Simulation summary

| formula | symmetry | method | remark | result |
|---|---|---|---|---|
| cubic LaPb3(111)/trigonal BaZnO2(10-10) Schottky contact | - | r2SCAN+rVV10 with HSE06 band edges | this method failed a lab check: a barrier's change between two metals on one substrate | electron injection barrier 1.16 eV; hole injection barrier 2.82 eV |
| rhombohedral Bi3Se4(0001) on an orthorhombic MoO3(100) substrate | - | r2SCAN+rVV10 | - | shortest nearest-neighbour distance across the interface 3.03 angstrom; interfacial dipole energy -1.65 eV |
| rhombohedral Bi2Se3(0001) on a rhombohedral AlF3(01-12) substrate | - | r2SCAN+rVV10 | - | ideal work of separation (W_sep) 0.192 J m-2; shortest nearest-neighbour distance across the interface 2.98 angstrom; interfacial dipole energy -0.128 eV |
| cubic ZnGa2O4(110) on orthorhombic CaZrO3(001) | - | r2SCAN+rVV10 with HSE06 band edges | - | valence band offset ΔE_v (positive if lower in CaZrO3) -0.109 eV; conduction band offset ΔE_c (positive if lower in CaZrO3) -1.32 eV |
| W6RuC7 | R3m | r²SCAN | the crystal is unstable | energy released upon reaction with solid Ni 0.10 eV per Ni atom |
| brownmillerite-type Ca2Al2O5(010) on trigonal SiO2(10-10) | - | r2SCAN+rVV10 with HSE06 band edges | - | valence band offset ΔE_v (positive if lower in SiO2) 2.24 eV; conduction band offset ΔE_c (positive if lower in SiO2) -0.338 eV |
| ordered HgIn0.25Ga1.75O4 | Pmc2_1 | HSE06 | - | calculated energy band gap 2.83 eV |
| Sc4CN3 | P4/mmm | r²SCAN | - | magnetization M 0.00 μ_B/atom |
| tetragonal MgF2(100) on an orthorhombic Ge2ON2(110) substrate | - | r2SCAN+rVV10 | - | ideal work of separation (W_sep) 0.816 J m-2; shortest nearest-neighbour distance across the interface 1.80 angstrom; interfacial dipole energy -0.667 eV |
| tetragonal KrF2(101) on a rhombohedral Al2O3(01-12) substrate | - | r2SCAN+rVV10 | - | ideal work of separation (W_sep) 1.07 J m-2; shortest nearest-neighbour distance across the interface 1.69 angstrom; interfacial dipole energy 1.12 eV |
| cubic ZnSe(110) on perovskite NdGaO3(001) | - | r2SCAN+rVV10 with HSE06 band edges | 4f levels left out | valence band offset ΔE_v (positive if lower in NdGaO3) 2.37 eV; conduction band offset ΔE_c (positive if lower in NdGaO3) -0.960 eV |
| tetragonal Ti5Si4(100) on a TiO2(110) [P4_2/mnm] substrate | - | r2SCAN+rVV10 | this method failed a lab check: work of separation | ideal work of separation (W_sep) 2.31 J m-2 |
| Zn2InSbO6 | R3 | r²SCAN | - | formation energy per atom -1.68 eV/atom |
| ZnCr4AsS4 | P3m1 | r²SCAN | - | volume 17.1 Å³/atom |
| cubic BaO(100) on orthorhombic Sb2Se3(100) | - | r2SCAN+rVV10 with HSE06 band edges | - | valence band offset ΔE_v (positive if lower in Sb2Se3) 0.510 eV; conduction band offset ΔE_c (positive if lower in Sb2Se3) 2.40 eV |
| Pnma SrHfO3(001) on Fd-3m ZnAl2O4(110) | - | r2SCAN+rVV10 | - | ideal work of separation (W_sep) 3.02 J m-2; shortest nearest-neighbour distance across the interface 1.81 angstrom; interfacial dipole energy -1.21 eV |